{"compound": "tetragonal (P42/nmc) HfO2 with Ho on 6.25% of the cation sites and compensating vacancies on 1.56% of the O sites", "system": "stress-free, one quasi-random Hf30Ho2O63 cell", "method": "r2SCAN+rVV10", "theoretical density [g/cc]": 10.494, "effective polar phonon frequency ω_eff [cm^-1]": 169}
{"compound": "Al", "space_group": "Fm-3m", "system": "randomly placed Ni atoms on Al sites, 2.9 per 100 lattice sites", "method": "DFT (PBEsol)", "calculated density [g/cc]": 2.91, "volume change relative to the perfect crystal with the same number of lattice sites (uncertainty at least 0.5 percentage points) [%]": -1.9}
{"compound": "Al3V", "space_group": "I4/mmm", "system": "antisite disorder, D022 structure, long-range order parameter 0.75, where 1 is ordered and 0 random, begun with parallel moments", "method": "DFT (PBEsol)", "calculated density [g/cc]": 3.74, "volume change relative to the perfect crystal with the same number of lattice sites (uncertainty at least 0.5 percentage points) [%]": 1.5}
{"compound": "Mo", "space_group": "Im-3m", "system": "In randomly substituted for Mo, concentration of 12.0 per 100 host sites", "method": "DFT (PBEsol)", "calculated density [g/cc]": 10.4, "volume change relative to the perfect crystal with the same number of lattice sites (uncertainty at least 0.5 percentage points) [%]": 3.4}
{"compound": "WC", "space_group": "P-6m2", "system": "Ta randomly substituted for W, 24% of W sites, equivalent to 11.8 per 100 total lattice sites", "method": "DFT (PBEsol)", "calculated density [g/cc]": 15.4, "volume change relative to the perfect crystal with the same number of lattice sites (uncertainty at least 0.5 percentage points) [%]": 2.2}
{"compound": "Sc-doped wurtzite ZnO with Sc on 12.5% of cation sites and charge-compensating vacancies on 6.25% of cation sites", "system": "0 GPa, Zn39Sc6O48 quasirandom supercell, single configuration", "method": "r2SCAN+rVV10", "theoretical density [g/cc]": 5.245, "effective polar phonon frequency (⊥ c) [cm^-1]": 406, "effective polar phonon frequency parallel to c [cm^-1]": 335}
{"compound": "W", "space_group": "Im-3m", "system": "V randomly substituted for W, concentration of 25.0 per 100 host sites", "method": "DFT (PBEsol)", "calculated density [g/cc]": 16.8, "volume change relative to the perfect crystal with the same number of lattice sites (uncertainty at least 0.5 percentage points) [%]": -4.0}
{"compound": "solid Nd(iPr-guan)3", "system": "4 formula units per primitive cell of the C2/c molecular crystal", "method": "rev-vdW-DF2", "crystal density [g/cc]": 1.281, "lattice parameter along the unique axis [angstrom]": 12.644}
{"compound": "polar Pca2₁ HfO2 with cation-site V and anion-site N fractions of 12.5% and 6.25% respectively", "system": "0 GPa, Hf28V4O60N4 quasirandom supercell, single configuration", "method": "r2SCAN+rVV10", "theoretical density [g/cc]": 9.707, "effective polar phonon frequency ω_eff [cm^-1]": 290}
{"compound": "CoAl", "space_group": "Pm-3m", "system": "random distribution of interstitial carbon, 2.8 defects per 100 lattice sites, initialized ferromagnetically", "method": "DFT (PBEsol)", "calculated density [g/cc]": 6.21, "volume change relative to the perfect crystal with the same number of lattice sites (uncertainty at least 0.5 percentage points) [%]": 3.1}
{"compound": "wurtzite-structure ZnO with 50% of its cation sites occupied by Ca", "system": "0 GPa, Zn24Ca24O48 quasirandom supercell, single configuration", "method": "r2SCAN+rVV10", "theoretical density [g/cc]": 4.103, "effective polar phonon frequency (⊥ c) [cm^-1]": 367, "effective polar phonon frequency parallel to c [cm^-1]": 264}
{"compound": "solid Pt(C8H8NO)2 (C8H8NO has SMILES CC([O-])=Cc1ccccn1)", "system": "hypothetical P21/c molecular crystal with 2 formula units in the primitive cell, packing taken from the Pd analog", "method": "rev-vdW-DF2", "crystal density [g/cc]": 2.246, "lattice parameter along the unique axis [angstrom]": 5.978, "lowest optical phonon frequency at q = 0 [cm^-1]": 27}